Computed values

Compound; Space group; Theory; Electronic permittivity by r2SCAN
Cl6 Fr2 Na1 Sb1; Fm-3m; DFT-r2SCAN; 3.12
Cu1 F1 S1 Sr1; P4/nmm; DFT-r2SCAN; 4.90
O8 Ta2 Zn1 Zr1; P2; DFT-r2SCAN; 4.77
orthorhombic perovskite calcium hafnate; -; DFT-r2SCAN; 4.09
Ba1 C2 Hg1 O6; P2_1/c; DFT-r2SCAN; 2.82
Na1 Sb1 Se2; P2_1/c; DFT-r2SCAN; 8.73
Li5 N1 S1; P4/mmm; DFT-r2SCAN; 4.66
Hg2SnSe4; I-4; DFT-r2SCAN; 9.53
F1 Li3 Te1; Pm-3m; DFT-r2SCAN; 4.46
MgZrF6; Fm-3m; DFT-r2SCAN; 1.96
YOBr (yttrium oxybromide); P4/nmm; DFT-r2SCAN; 3.89
Br6 Ca1 Cs2 Sc1; P-6m2; DFT-r2SCAN; 3.62
Mg(NO3)2; Pa-3; DFT-r2SCAN; 2.39
Ag3 S4 Ta1; P-43m; DFT-r2SCAN; 4.56
Mg2 S4 Sn1; I-4; DFT-r2SCAN; 4.41
Sr2CdP2; Cmc21; DFT-r2SCAN; 8.02
F4 O4 Si3; C2; DFT-r2SCAN; 1.91
elpasolite Cs2NaLuF6; -; DFT-r2SCAN; 2.28
Bi2Si2O7; P-1; DFT-r2SCAN; 3.60
Be2 Mo1 N4 Zn1; Pc; DFT-r2SCAN; 6.79
BiTeBr; P3m1; DFT-r2SCAN; 9.18
Bi4Si3O12 (bismuth orthosilicate); I-43d; DFT-r2SCAN; 3.93
Au1 Cl6 Cs1; R-3m; DFT-r2SCAN; 4.33
CsPbTaO4; Cm; DFT-r2SCAN; 4.24
La(CN2)Cl; Pnma; DFT-r2SCAN; 4.41
TlCuThSe3; Cmcm; DFT-r2SCAN; 7.49
Bi1 In1 Te3; P3m1; DFT-r2SCAN; 13.36
G-type lanthanum disilicate; -; DFT-r2SCAN; 3.22
Bi1 La1 S3; Pnma; DFT-r2SCAN; 10.10
Na1 O6 Sc1 Si2; Pbcn; DFT-r2SCAN; 2.96
Be3 Cl5 H1; Cc; DFT-r2SCAN; 2.41
Br1 Ga1 Se1; Pnma; DFT-r2SCAN; 4.92